Calculated properties

LAK on r2SCAN geometries gives an O atom (bonded to 1 In, 1 Ga and 2 Zn; 3.17 Å from the defect) at an O vacancy holding one H (charge -1; as H on metal; the missing O was bonded to 1 In, 1 Ga and 1 Zn; nearest metals Ga at 1.4 Å, In at 1.7 Å, Zn at 2.2 Å, Zn at 3.3 Å and In at 3.5 Å) in InGaZnO$_{4}$ with an amorphous structure (remark: such values missed their lab check; a learned potential made the glass; metals trap two of the electrons, and in HSE06 such forms are almost never as stable as charge +1) a quadrupole coupling C_Q of ¹⁷O of 3.11 MHz.

DFT (r2SCAN) gives an O atom (bonded to 3 In and 1 Zn at 2.00 to 2.26 Å) in amorphous oxide with a metal composition of In:Ga:Zn = 4:2:3 (pristine, quenched model 3) (remark: such values missed their lab check; a learned potential made the glass) a quadrupole coupling C_Q of ¹⁷O of -3.06 MHz and a field-gradient asymmetry η of 0.51.